Simulation summary

crystal	symmetry	system	functional	result	observed
ReMoSe4	-	two-dimensional (2D) nanosheet	GGA-PBEsol	density of states within about 0.2 eV of the Fermi level 0.477 states/eV per atom	-
Sn2Cu2AuAg3	Amm2, #38	pressurized to 10 GPa	LAK	density of states within about 0.2 eV of the Fermi level 0.251 states/eV per atom	-
CuMgPCl	R3m, #160	-	PBE+D3(BJ)	lattice constant a 3.649 Å; lattice constant c 19.60 Å; density 3.400 g/cm³; mean distance to the nearest neighbour 2.370 Å	-
PbSe	-	sheet, +1.2% biaxial strain in its plane	HSEsol	ionization potential 5.10 eV	-
WMo	Cmmm	+1% biaxial strain in the (100) plane	r²SCAN	density of states at the Fermi level 0.464 states/eV per atom; mean Fermi velocity 8.364 10⁵ m/s	-
GeAsSe	-	sheet	PBE+D3(BJ)	electron affinity 3.73 eV	-
ordered LuGa0.5Al0.5O3	R3, #146	-	MACE-MPA-0 (machine-learned potential)	volume 11.0 Å³ per atom	-
Hf2S3Se	P3m1	-	MACE-MPA-0+D3(BJ) (machine-learned potential)	volume 22.3 Å³ per atom	-
GeSb2S4	-	two-dimensional (2D) nanosheet, using the GeSb2Se4 cell parameters	rev-vdW-DF2	mean distance to the nearest neighbour 2.689 Å; height between the outermost atoms 9.656 Å; mean distance from the S site to its first shell of neighbours 2.757 Å	-
anatase (titanium(IV) oxide)	-	strained +1.5% in shear between [100] and [001]	PBE0	computed band gap 4.38 eV	unstrained TiO2 (anatase, I41/amd): band gap 3.25 eV
ordered YGaAl0.5In0.5N3	P1, #1	ε_[001] = -1.5%, uniaxial	PET-OMAD-S (machine-learned potential)	energy relative to the unstrained cell 1.207 meV/atom; uniaxial stress, positive in tension -1.857 GPa	-
Sb2SeTe2	-	two-dimensional (2D) nanosheet, uniaxially strained by +3% along a shortest lattice vector	r²SCAN	electron affinity 4.58 eV	-
Li2MnCu2O4	Cmcm	-	PBE+U	net moment 0.33 μB per atom	-
AlIn2P2Sb	Imm2, #44	ε_[001] = +2%, uniaxial	GGA-PBEsol	energy relative to the unstrained cell 1.847 meV/atom; uniaxial stress, positive in tension 1.147 GPa	-
Bi2Te2Se	-	two-dimensional (2D) nanosheet, strained +1.6% along both in-plane axes	GGA-PBEsol	computed smallest direct gap 1.092 eV	-
molybdenum(IV) telluride (MoTe2)	-	two-dimensional (2D) nanosheet, strained +2.4% along both in-plane axes	GGA-PBEsol	ionization potential 5.04 eV	-